aqueous conversion of [Te(C2H3O2)(OH)3(H2O)] (distorted square pyramidal, singlet, ligand bound by 1 carboxyl O) to [TeO(C2H4O2)(OH)2] (seesaw, singlet, ligand bound by 1 carboxyl O, protonated at carboxyl O), balanced by liquid water; ligand, in any protonation state: acetate by r²SCAN-D4/SMD//B3LYP-D4 with no outer waters (remark: not checked against measurements) -> standard Gibbs energy change at 25 °C -1.4 kJ/mol